rhombohedral strontium zinc oxide (R-3m) by rigid-ion Morse (force field) (remark: doubtful: it relaxed to a cell whose proportions differ from the given one's by over 8%) → lowest Γ-point phonon frequency excluding acoustic modes (imaginary reported as negative) -81.77 cm^-1